{"compound": "SiWCN", "space_group": "P3m1, #156", "method": "DFT-LDA", "average DOS within approximately ±0.2 eV of the Fermi level [states/eV per atom]": 0.668, "Fermi-surface average of vF [10⁵ m/s]": 2.679}
{"compound": "LuAl2Si2", "space_group": "P-3m1", "system": "-1.6% biaxial strain in the (0001) plane", "method": "DFT (r2SCAN)", "average DOS within approximately ±0.2 eV of the Fermi level [states/eV per atom]": 0.295, "E(ε) − E(0) [meV atom⁻¹]": 5.249, "⟨σ∥⟩ (tension positive) [GPa]": -2.813}
{"compound": "CaGeN", "space_group": "P4/nmm, #129", "system": "+3% uniaxial strain parallel to [001]", "method": "HISS", "average DOS within approximately ±0.2 eV of the Fermi level [states/eV per atom]": 0.138, "E(ε) − E(0) [meV atom⁻¹]": 11.17, "uniaxial stress σ (positive in tension) [GPa]": 7.243}
{"compound": "Ti₂TaNi", "space_group": "P4/mmm, #123", "system": "keeping the Ti₂MoNi lattice", "method": "DFT (r2SCAN)", "average DOS within approximately ±0.2 eV of the Fermi level [states/eV per atom]": 1.095, "Fermi-surface average of vF [10⁵ m/s]": 3.536}
{"compound": "Zr2TiAu", "space_group": "P4/mmm", "method": "r2SCAN-L", "average DOS within approximately ±0.2 eV of the Fermi level [states/eV per atom]": 0.918, "Fermi-surface average of vF [10⁵ m/s]": 2.474}
{"compound": "C40 TaGe2", "space_group": "P6422", "method": "OFR2", "average DOS within approximately ±0.2 eV of the Fermi level [states/eV per atom]": 0.354}
{"compound": "Sc₂Ag₄Cu₂B", "space_group": "I4/mmm, #139", "method": "DFT (PBEsol)", "average DOS within approximately ±0.2 eV of the Fermi level [states/eV per atom]": 0.734}
{"compound": "Ba₂LiAuAs₂", "space_group": "P6̄m2, #187", "system": "under biaxial strain of +2% in the (101̄0) plane", "method": "r2SCAN+rVV10", "average DOS within approximately ±0.2 eV of the Fermi level [states/eV per atom]": 0.020, "E(ε) − E(0) [meV atom⁻¹]": 6.493, "⟨σ∥⟩ (tension positive) [GPa]": 1.860}